Simulation summary

AlNb₄Te₈ (R3m, rhombohedral) by r2SCAN+rVV10 shifted to the HSE06 gap => refractive index extrapolated to infinite wavelength 4.00, clamped-ion dielectric permittivity ε(∞) 16.0, real part of the complex refractive index at 589 nm 3.19, long-wavelength birefringence 0.096, Δn at 589 nm 0.179, direct absorption edge (α = 1 μm⁻¹) 0.93 eV
CrH₂MgO₁₀P₂V (P1̄, triclinic) by r2SCAN+U shifted to the HSE06 gap => refractive index extrapolated to infinite wavelength 1.73, clamped-ion dielectric permittivity ε(∞) 3.00, real part of the complex refractive index at 589 nm 1.76, long-wavelength birefringence 0.078, Δn at 589 nm 0.083, ν_d 41
A-site ordered spinel Cr₄GaLiO₈ by r2SCAN+U shifted to the HSE06 gap => refractive index extrapolated to infinite wavelength 2.04, clamped-ion dielectric permittivity ε(∞) 4.15, real part of the complex refractive index at 589 nm 2.08, ν_d 33, direct absorption edge (α = 1 μm⁻¹) 4.74 eV, calculated E_onset − E_g 0.33 eV
BaMgPF (P4/nmm) by r2SCAN shifted to the HSE06 gap => refractive index extrapolated to infinite wavelength 2.32, clamped-ion dielectric permittivity ε(∞) 5.40, real part of the complex refractive index at 589 nm 2.49, long-wavelength birefringence 0.069, Δn at 589 nm 0.093, direct absorption edge (α = 1 μm⁻¹) 3.14 eV
Mn₂P₁₂W (C2/c, monoclinic) by r2SCAN shifted to the HSE06 gap => refractive index extrapolated to infinite wavelength 4.15, clamped-ion dielectric permittivity ε(∞) 17.2, real part of the complex refractive index at 589 nm 4.78, long-wavelength birefringence 0.082, Δn at 589 nm 0.316, direct absorption edge (α = 1 μm⁻¹) 1.07 eV
Ca₂O₆Rb₂U (C2/m, monoclinic) by r2SCAN shifted to the HSE06 gap => refractive index extrapolated to infinite wavelength 1.77, clamped-ion dielectric permittivity ε(∞) 3.13, real part of the complex refractive index at 589 nm 1.80, long-wavelength birefringence 0.082, Δn at 589 nm 0.089, ν_d 35
Br₉Mo₂Rb₃ (P6₃/mmc, hexagonal) by r2SCAN+U+rVV10 shifted to the HSE06 gap => refractive index extrapolated to infinite wavelength 1.94, clamped-ion dielectric permittivity ε(∞) 3.76, real part of the complex refractive index at 589 nm 2.01, long-wavelength birefringence 0.019, Δn at 589 nm 0.023, ν_d 18
CaCl₆InTm (P3̄1c, trigonal) by r2SCAN+rVV10 shifted to the HSE06 gap => refractive index extrapolated to infinite wavelength 1.79, clamped-ion dielectric permittivity ε(∞) 3.21, real part of the complex refractive index at 589 nm 1.84, long-wavelength birefringence 0.007, Δn at 589 nm 0.005, ν_d 25
AuBr₂Rb (R3̄m, rhombohedral) by r2SCAN shifted to the HSE06 gap + SOC => refractive index extrapolated to infinite wavelength 1.61, clamped-ion dielectric permittivity ε(∞) 2.59, real part of the complex refractive index at 589 nm 1.64, long-wavelength birefringence 0.210, Δn at 589 nm 0.230, ν_d 31
Br₃K₂Rb (Immm, orthorhombic) by r2SCAN+rVV10 shifted to the HSE06 gap => refractive index extrapolated to infinite wavelength 1.61, clamped-ion dielectric permittivity ε(∞) 2.58, real part of the complex refractive index at 589 nm 1.63, long-wavelength birefringence 0.001, Δn at 589 nm 0.001, ν_d 39
GdO₉Ta₃ (C2/m, monoclinic) by r2SCAN shifted to the HSE06 gap => refractive index extrapolated to infinite wavelength 2.19, clamped-ion dielectric permittivity ε(∞) 4.80, real part of the complex refractive index at 589 nm 2.24, long-wavelength birefringence 0.102, Δn at 589 nm 0.117, ν_d 31
CdCs₂S₄Zn₂ (C2/m, monoclinic) by r2SCAN+rVV10 shifted to the HSE06 gap => refractive index extrapolated to infinite wavelength 2.20, clamped-ion dielectric permittivity ε(∞) 4.82, real part of the complex refractive index at 589 nm 2.29, long-wavelength birefringence 0.060, Δn at 589 nm 0.073, ν_d 18
AgCl₈CsGa₂ (P3̄, trigonal) by r2SCAN+rVV10 shifted to the HSE06 gap => refractive index extrapolated to infinite wavelength 1.74, clamped-ion dielectric permittivity ε(∞) 3.04, real part of the complex refractive index at 589 nm 1.77, long-wavelength birefringence 0.009, Δn at 589 nm 0.010, ν_d 42
Cs2BaPu3O12 (P-1) by r2SCAN shifted to the HSE06 gap => refractive index extrapolated to infinite wavelength 2.09, clamped-ion dielectric permittivity ε(∞) 4.36, real part of the complex refractive index at 589 nm 2.20, long-wavelength birefringence 0.087, Δn at 589 nm 0.179, direct absorption edge (α = 1 μm⁻¹) 2.74 eV
Cu₃S₃SeV (R3m, rhombohedral) by r2SCAN shifted to the HSE06 gap => refractive index extrapolated to infinite wavelength 2.71, clamped-ion dielectric permittivity ε(∞) 7.34, real part of the complex refractive index at 589 nm 3.14, long-wavelength birefringence 0.039, Δn at 589 nm 0.059, direct absorption edge (α = 1 μm⁻¹) 2.46 eV
CsF₆HIr (P1, triclinic) by r2SCAN shifted to the HSE06 gap => refractive index extrapolated to infinite wavelength 1.55, clamped-ion dielectric permittivity ε(∞) 2.41, real part of the complex refractive index at 589 nm 1.60, long-wavelength birefringence 0.082, Δn at 589 nm 0.137, direct absorption edge (α = 1 μm⁻¹) 2.26 eV
ClF₃Fr (I4/mmm, tetragonal) by r2SCAN shifted to the HSE06 gap => refractive index extrapolated to infinite wavelength 1.70, clamped-ion dielectric permittivity ε(∞) 2.89, real part of the complex refractive index at 589 nm 1.74, long-wavelength birefringence 0.052, Δn at 589 nm 0.068, ν_d 26
olivine-type Al₂MgS₄ by r2SCAN shifted to the HSE06 gap => refractive index extrapolated to infinite wavelength 2.25, clamped-ion dielectric permittivity ε(∞) 5.04, real part of the complex refractive index at 589 nm 2.32, long-wavelength birefringence 0.067, Δn at 589 nm 0.076, ν_d 25
CoF₆PbRb₂ (C2/m, monoclinic) by r2SCAN+U shifted to the HSE06 gap => refractive index extrapolated to infinite wavelength 1.59, clamped-ion dielectric permittivity ε(∞) 2.54, real part of the complex refractive index at 589 nm 1.61, long-wavelength birefringence 0.003, Δn at 589 nm 0.003, ν_d 45
Al2O3 (Pnnm) by r2SCAN shifted to the HSE06 gap => refractive index extrapolated to infinite wavelength 1.53, clamped-ion dielectric permittivity ε(∞) 2.34, real part of the complex refractive index at 589 nm 1.54, long-wavelength birefringence 0.024, Δn at 589 nm 0.025, ν_d 64; vs measured: Al2O3 (corundum, R-3c): size of the birefringence 0.008 (single crystal, visible); Al2O3 (phase not stated): refractive index 1.76 (at 760 nm), electronic permittivity 3.1 (square of refractive index)
Ba4SrHf5O15 (R-3m) by r2SCAN shifted to the HSE06 gap => refractive index extrapolated to infinite wavelength 2.00, clamped-ion dielectric permittivity ε(∞) 4.01, real part of the complex refractive index at 589 nm 2.04, long-wavelength birefringence 0.001, Δn at 589 nm 0.001, ν_d 42
C₅H₇Cl₃O (P2₁/c, monoclinic) by r2SCAN+rVV10 shifted to the HSE06 gap => refractive index extrapolated to infinite wavelength 1.64, clamped-ion dielectric permittivity ε(∞) 2.70, real part of the complex refractive index at 589 nm 1.66, long-wavelength birefringence 0.026, Δn at 589 nm 0.028, ν_d 54
AgBr₈Li₂U (P1̄, triclinic) by r2SCAN+U shifted to the HSE06 gap => refractive index extrapolated to infinite wavelength 1.94, clamped-ion dielectric permittivity ε(∞) 3.77, real part of the complex refractive index at 589 nm 1.66, long-wavelength birefringence 0.143, Δn at 589 nm 0.770, direct absorption edge (α = 1 μm⁻¹) 1.89 eV
FrTaN2 (Fd-3m) by r2SCAN shifted to the HSE06 gap => refractive index extrapolated to infinite wavelength 2.36, clamped-ion dielectric permittivity ε(∞) 5.56, real part of the complex refractive index at 589 nm 2.53, ν_d 9.3, direct absorption edge (α = 1 μm⁻¹) 3.13 eV, calculated E_onset − E_g 0.02 eV